Simulation summary

Task: estimate the r2SCAN result for EuHf(BO3)2 (space group R-3).
Answer: B–O nearest-neighbor distance 1.37 Å, Hf–O nearest-neighbor distance 2.08 Å and Eu–O nearest-neighbor distance 2.56 Å

Q: What does r2SCAN+rVV10 give for Na2InPuI6 (space group R3)?
A: The enthalpy of formation is -1.2 eV per atom.

Q: What does r2SCAN+rVV10 give for KSn3As3 (space group Pnma)?
A: The single-crystal elastic constant C11 is 32.1 GPa, the single-crystal elastic constant C12 is 22.2 GPa, the single-crystal elastic constant C13 is 10.6 GPa, the single-crystal elastic constant C22 is 80.9 GPa, the single-crystal elastic constant C23 is 10.9 GPa and the single-crystal elastic constant C33 is 31.5 GPa.

Q: What does r2SCAN+U shifted to the HSE06 gap give for CrP2O6 (space group C2/c)?
A: The refractive index extrapolated to infinite wavelength is 1.55, the electronic contribution to the dielectric constant is 2.41, the 589 nm refractive index is 1.57, the Δn(λ → ∞) is 0.049, the birefringence Δn at 589 nm is 0.050 and the constringence is 58.

Task: estimate the r2SCAN result for MgNi7P2 (space group I4/mmm).
Answer: electric field gradient (EFG) Vzz at magnesium nuclei -0.10 ×10²¹ V/m², EFG asymmetry parameter η at the Mg site 0.00, unsigned quadrupole coupling constant (QCC) of Mg 0.490 MHz, max. NQR freq. (Mg) 0.147 MHz, electric field gradient (EFG) Vzz at phosphorus nuclei 0.89 ×10²¹ V/m² and EFG asymmetry parameter η at the P site 0.00

Task: estimate the r2SCAN result for La3NiPt2Sn3 (space group P-62m).
Answer: La 5d partial density of states at the Fermi level per eV per La atom 0.30, La 4f partial density of states at the Fermi level per eV per La atom 0.053, Ni 3d partial density of states at the Fermi level per eV per Ni atom 0.46, Pt 5d partial density of states at the Fermi level per eV per Pt atom 0.096, Sn 5s partial density of states at the Fermi level per eV per Sn atom 0.061 and Sn 5p partial density of states at the Fermi level per eV per Sn atom 0.20

Q: What does r2SCAN give for AuS (space group C2/c)?
A: The ε″ (interband, 0.5 eV) is 42, the ε″ (interband, 0.75 eV) is 14, the ε″ (interband, 1 eV) is 5.9, the ε″ (interband, 1.25 eV) is 3.6, the ε″ (interband, 1.5 eV) is 3.2 and the ε″ (interband, 2 eV) is 4.7.

Q: What does r2SCAN give for Tm2Ni3B6 (space group Cmmm) (remark: 4f moments left out)?
A: The d ln μ/d ln V of the magnetic moment μ is 6.82 and the bulk modulus (K) is 202 GPa.

Q: What does r2SCAN give for ScFeP (space group P-62m) (remark: metallic, and in good metals electrons carry most of the heat)?
A: The ratio of bulk to shear moduli (K/G) is 1.33, the speed of sound (longitudinal) is 7.06 km/s, the shear sound velocity is 4.32 km/s, the mean acoustic wave velocity is 4.77 km/s, the ΘD is 587 K and the κph,min is 1.5 W/(m K).

Q: What does r2SCAN give for HfRu4Zn2Ge (space group P4/mmm)?
A: The interband ε2 averaged over 800–2500 nm is 34.

Q: What does r2SCAN give for ScNi4Zn2 (space group I4/mmm)?
A: The single-crystal elastic constant C11 is 196 GPa, the single-crystal elastic constant C12 is 166 GPa, the single-crystal elastic constant C13 is 104 GPa, the single-crystal elastic constant C33 is 250 GPa, the single-crystal elastic constant C44 is 47.8 GPa and the single-crystal elastic constant C66 is 64.8 GPa.

Q: What does r2SCAN give for Pt4Ag (space group Immm)?
A: The calculated bandgap is 0.0 eV.